{"compound": "CaCr6S8 (calcium chromium sulfide)", "space_group": "R-3, No. 148", "method": "DFT-r2SCAN", "mean Bader charge (Ca) [e]": 1.60, "mean Bader charge (Cr) [e]": 1.18, "mean Bader charge (S) [e]": -1.08}
{"compound": "Y-Cu-Ga compound YCu8Ga4", "space_group": "I4/mmm, No. 139", "method": "DFT-r2SCAN", "mean Bader charge (Y) [e]": 1.72, "mean Bader charge (Cu) [e]": -0.19, "mean Bader charge (Ga) [e]": -0.04}
{"compound": "Tl2CdSnS4 (thallium cadmium tin sulfide)", "space_group": "I-42m, No. 121", "method": "r2SCAN+rVV10", "mean Bader charge (Tl) [e]": 0.63, "mean Bader charge (Cd) [e]": 0.92, "mean Bader charge (Sn) [e]": 1.57, "mean Bader charge (S) [e]": -0.94}
{"compound": "SmCoIn5", "space_group": "P4/mmm", "method": "DFT-r2SCAN", "mean Bader charge (Sm) [e]": 1.27, "mean Bader charge (Co) [e]": -0.49, "mean Bader charge (In) [e]": -0.16}